First-principles data

trigonal NbMoN2 (P-3m1, #164), -2% biaxial strain in the (0001) plane by r²SCAN => lattice constant a 2.830 Å, lattice constant c 5.814 Å, density 8.928 g/cm³, mean distance to the nearest neighbour 2.177 Å, shortest distance from N to its first shell of neighbours 2.168 Å, longest distance from N to its first shell of neighbours 2.207 Å
CrMnP2O8 (P21/m) by PBE+U => lattice constant a 4.833 Å, lattice constant b 5.876 Å, lattice constant c 9.839 Å, β of the conventional cell 91.70 °
rhombohedral Hf2Nb2VC5 (R3m, #160), at 4.5 GPa by GGA-PBEsol => lattice constant a 3.139 Å, lattice constant c 38.15 Å, density 10.01 g/cm³, mean distance to the nearest neighbour 2.198 Å, shortest distance from V to its first shell of neighbours 2.122 Å, longest distance from V to its first shell of neighbours 2.140 Å
rhombohedral GaInAsSb (R3m, #160), at 1 GPa by GGA-PBE => lattice constant a 4.358 Å, lattice constant c 21.34 Å, density 5.411 g/cm³, mean distance to the nearest neighbour 2.574 Å, mean distance from the In site to its 4 nearest neighbours 2.715 Å
Ru2PtNi (P-6m2) by GGA-PBEsol => lattice constant a 2.686 Å, lattice constant c 8.427 Å, density 14.38 g/cm³, mean distance to the nearest neighbour 2.563 Å
tetragonal NiFe (P4/mmm, #123) by GGA-PBE => lattice constant a 2.467 Å, lattice constant c 11.15 Å, density 8.404 g/cm³, mean distance to the nearest neighbour 2.467 Å, shortest distance from Ni to its first shell of neighbours 2.467 Å, longest distance from Ni to its first shell of neighbours 2.526 Å [observed: NiFe (tetrataenite, P4/mmm): density 8.28 g/cm³]
rhombohedral TiSn2Se6 (R-3, #148) by PBE+D3(BJ) => lattice constant a 6.575 Å, lattice constant c 17.23 Å, density 5.861 g/cm³, mean distance to the nearest neighbour 2.617 Å, shortest distance from Sn to its first shell of neighbours 2.727 Å, longest distance from Sn to its first shell of neighbours 2.727 Å
monoclinic CoNi3O4 (P2/m, #10), -0.75% uniaxial strain along [100] by GGA-PBEsol => lattice constant a 5.042 Å, lattice constant b 2.882 Å, lattice constant c 5.119 Å, density 7.063 g/cm³, mean distance to the nearest neighbour 2.060 Å, shortest distance from O to its first shell of neighbours 2.059 Å
tetragonal Cd2ZnSe3 (I-4m2, #119), -1% biaxial strain in the (001) plane by GGA-PBE => lattice constant a 4.216 Å, lattice constant c 18.51 Å, density 5.321 g/cm³, mean distance to the nearest neighbour 2.586 Å, shortest distance from Cd to its first shell of neighbours 2.665 Å, longest distance from Cd to its first shell of neighbours 2.670 Å
trigonal In6GaAlN8 (P3m1, #156), -1.5% biaxial strain in the (0001) plane by DFT-LDA => lattice constant a 6.707 Å, lattice constant c 5.585 Å, density 6.851 g/cm³, mean distance to the nearest neighbour 1.980 Å, shortest distance from Al to its first shell of neighbours 1.872 Å, longest distance from Al to its first shell of neighbours 1.892 Å
WMoS4, freestanding sheet by GGA-PBE => lattice constant a 3.190 Å, lattice constant b 5.528 Å, mean distance to the nearest neighbour 2.416 Å, height between the outermost atoms 3.133 Å, shortest distance from S to its first shell of neighbours 2.413 Å, longest distance from S to its first shell of neighbours 2.423 Å
tetragonal Ba2PbSnO6 (P4/mmm, #123), -1.5% biaxial strain in the (001) plane by GGA-PBEsol => lattice constant a 5.869 Å, lattice constant c 4.250 Å, density 7.901 g/cm³, mean distance to the nearest neighbour 2.238 Å, shortest distance from Sn to its first shell of neighbours 2.027 Å, longest distance from Sn to its first shell of neighbours 2.125 Å
rhombohedral Ge2Si2C (R3m, #160) by GGA-PBEsol => lattice constant a 3.597 Å, lattice constant c 45.28 Å, density 4.192 g/cm³, mean distance to the nearest neighbour 2.117 Å, shortest distance from Si to its first shell of neighbours 1.901 Å, longest distance from Si to its first shell of neighbours 2.341 Å
hexagonal Li2SrHfGe2 (P-62m, #189), -2.4% uniaxial strain along [11-20] by GGA-PBE => lattice constant a 6.904 Å, lattice constant c 8.939 Å, density 5.821 g/cm³, mean distance to the nearest neighbour 2.748 Å, shortest distance from Li to its first shell of neighbours 2.628 Å, longest distance from Li to its first shell of neighbours 2.850 Å
monoclinic Nb4AsP3 (Cm, #8), +2% biaxial strain in the (001) plane by DFT-LDA => lattice constant a 12.02 Å, lattice constant b 3.384 Å, lattice constant c 6.591 Å, density 6.977 g/cm³, mean distance to the nearest neighbour 2.533 Å, shortest distance from P to its first shell of neighbours 2.522 Å
orthorhombic ScInN2 (Pmn2_1, #31), +2.4% uniaxial strain along [001] by r²SCAN => lattice constant a 3.470 Å, lattice constant b 6.869 Å, lattice constant c 5.052 Å, density 5.180 g/cm³, mean distance to the nearest neighbour 2.116 Å, shortest distance from N to its first shell of neighbours 2.097 Å